HISS run on C16H24Cl2N2O4 (space group P-1), -1% biaxial strain parallel to (001) finished: computed E_g^dir = 2.957 eV
PBEsol run on Ga2Rh4CrAl (space group P4/mmm) finished: volume per atom = 13.3 Å3/atom
HSE06+D3(BJ) run on Pt3HfSe6Te2 (space group P3m1) finished: D(E) averaged from about 0.4 eV below to about 0.4 eV above E_F = 0.186 states/eV per atom
r2SCAN run on Ni4Zr2HfAs4 (space group Pm) finished: reflectance at 589 nm = 50.90 %, n(589 nm) = 3.607, imaginary refractive index (589 nm) = 2.856, n(193 nm) = 2.051, imaginary refractive index (193 nm) = 2.006
PBEsol run on In2Cd4AsPN8 (space group Pm), in the Zn4In2AsPN8 lattice finished: conduction-band effective mass = 0.19 mₑ
PET-MAD-S 1.6 (machine-learned potential) run on In7N3Sb2As2 (space group P1) finished: volume per atom = 23.3 Å3/atom
PBEsol run on AgSeO3 (space group P21/m) (remark: doubtful) finished: formation energy = -0.48 eV/atom
PET-OMat-S (machine-learned potential) run on AuNi2Pd9 (space group P4/mmm), under an applied pressure of 12 GPa finished: volume per atom = 13.9 Å3/atom